We ran r2SCAN+U on NiGe(BO3)2 (R-3) and found that its shear elastic modulus is 111 GPa and its E-modulus is 281 GPa. When In11S16 (R-3m) is calculated with DFT (PBEsol), the shear elastic modulus is 18 GPa and the E-modulus is 49 GPa. When YCu2O4 (C2/c) is calculated with r2SCAN+U, the shear elastic modulus is 72 GPa and the E-modulus is 191 GPa. We ran DFT (r2SCAN) on CaPo (P63/mmc) and found that its shear elastic modulus is 22 GPa and its E-modulus is 55 GPa. We ran DFT (r2SCAN) on Al3BC (Pnma) and found that its shear elastic modulus is 139 GPa and its E-modulus is 319 GPa. When Hg3Cd2ZnP12 (C2221) is calculated with r2SCAN+rVV10, the shear elastic modulus is 26 GPa and the E-modulus is 65 GPa. When ZrNb2C3 (P4/nmm) is calculated with DFT (r2SCAN), the shear elastic modulus is 200 GPa and the E-modulus is 485 GPa. When BaYCu11O8 (P2221) is calculated with r2SCAN+U, the shear elastic modulus is 19 GPa and the E-modulus is 52 GPa. We ran r2SCAN+U on Ca3Zn2V3O12 (I41/acd) and found that its shear elastic modulus is 56 GPa and its E-modulus is 146 GPa. We ran DFT (r2SCAN) on BeScAlTiO6 (Pna21) and found that its shear elastic modulus is 77 GPa and its E-modulus is 201 GPa. When Hf3TiNbN5 (Cm) is calculated with DFT (PBEsol), the shear elastic modulus is 171 GPa and the E-modulus is 429 GPa. When RbNaNb2Se4 (P-3m1) is calculated with r2SCAN+rVV10, the shear elastic modulus is 44 GPa and the E-modulus is 108 GPa. When MgAl2Se4 (R-3m) is calculated with r2SCAN+rVV10, the shear elastic modulus is 21 GPa and the E-modulus is 53 GPa. We ran DFT (r2SCAN) on TiMoRuTe (P4/nmm) and found that its shear elastic modulus is 85 GPa and its E-modulus is 223 GPa. When Li3Mn5Te8 (P-4m2) is calculated with DFT (r2SCAN), the shear elastic modulus is 5 GPa and the E-modulus is 13 GPa. We ran r2SCAN+rVV10 on ordered Sn0.5Ge0.5S (Cmcm) and found that its shear elastic modulus is 13 GPa and its E-modulus is 34 GPa. When Li3ScMo2Ir6 (Immm) is calculated with r2SCAN+rVV10, the shear elastic modulus is 100 GPa and the E-modulus is 260 GPa. When NiReO4 (P2/c) is calculated with DFT (r2SCAN), the shear elastic modulus is 72 GPa and the E-modulus is 190 GPa. When TaNb2Re (Fm-3m) is calculated with DFT (r2SCAN), the shear elastic modulus is 69 GPa and the E-modulus is 189 GPa. We ran r2SCAN+U on MoO3 (Pc) and found that its shear elastic modulus is 32 GPa and its E-modulus is 74 GPa. We ran DFT (r2SCAN) on Cs2Au5In8 (P-3m1) and found that its shear elastic modulus is 15 GPa and its E-modulus is 39 GPa. When La2CrO6 (C2/c) is calculated with r2SCAN+U, the shear elastic modulus is 37 GPa and the E-modulus is 101 GPa. When Sc6O5N (P-3m1) is calculated with DFT (r2SCAN), the shear elastic modulus is 124 GPa and the E-modulus is 307 GPa. We ran r2SCAN+rVV10 on ZnIn2TeS3 (P2/m) and found that its shear elastic modulus is 18 GPa and its E-modulus is 47 GPa. We ran DFT (r2SCAN) on LiHg2 (P6222) and found that its shear elastic modulus is 6 GPa and its E-modulus is 18 GPa. When RaNiO3 (P63/mmc) is calculated with DFT (r2SCAN), the shear elastic modulus is 73 GPa and the E-modulus is 183 GPa. When YTiRuO6 (P1) is calculated with DFT (r2SCAN), the shear elastic modulus is 69 GPa and the E-modulus is 177 GPa. We ran r2SCAN+rVV10 on Ba2AgAsTe (P63/mmc) and found that its shear elastic modulus is 26 GPa and its E-modulus is 66 GPa. We ran r2SCAN+rVV10 on ScHf3Zr2CuTe2 (Pnma) and found that its shear elastic modulus is 39 GPa and its E-modulus is 105 GPa. When Rb2NpO4 (I4/mmm) is calculated with r2SCAN+U, the shear elastic modulus is 26 GPa and the E-modulus is 69 GPa. We ran DFT (r2SCAN) on BaMnAsF (P4/nmm) and found that its shear elastic modulus is 32 GPa and its E-modulus is 80 GPa. When Ag3Al5Se9 (Pna21) is calculated with r2SCAN+rVV10, the shear elastic modulus is 17 GPa and the E-modulus is 45 GPa.